Within LDA, MnSi in P213, #198 (at the lattice parameters of MnGe) is found to have a magnetization M of 1.0 μB per atom. Experiment gives unstrained MnSi (B20, P213) a saturation moment per atom of 0.2 μB (spontaneous moment per Mn; helimagnetic in zero field). Within rev-vdW-DF2+U, MnZnTe2 in Cm, #8 (under biaxial strain of -0.75% in the (010) plane) is found to have a magnetization M of 0.0 μB per atom. KMnSe2 in C2/c, #15 was studied in PBE, where its magnetization M equals 0.0 μB per atom. Ru2CoNi in P-6m2, #187 (at the lattice parameters of Ru2PtNi) was studied in PBEsol, where its magnetization M equals 0.2 μB per atom.